Simulation summary

According to PBE+D3, tetragonal CsPbBr3 [#140] has a calculated band gap of 1.74 eV.